| crystal | symmetry | system | method | computed band gap [eV] | measured |
|---|---|---|---|---|---|
| Ti3Ru2 | P4/mmm, No. 123 | - | HSEsol | 0.00 | - |
| Ti4Mo3 | - | (10-11)-oriented slab, film thickness ~11 Å, {433}-oriented with respect to the parent cubic axes | HSEsol | 0.00 | - |
| zinc-blende boron monophosphide | - | - | LDA | 1.18 | band gap = 2.0 eV (298 K) |
| Mg2Sc6O | Fm-3m, No. 225 | - | HSE06 | 0.00 | - |
| KPbF2Br(100) | Cmcm, No. 63 | 5.9 Å thick film | HSE06 | 4.92 | - |
| SrSnO2 | Pmmn, No. 59 | - | LDA | 1.17 | - |
| SiGe3O8 | P-4 | - | PBEsol | 4.10 | - |
| Li3PS4 (lithium tetrathiophosphate) | I-42m, No. 121 | - | HSE06 | 4.06 | - |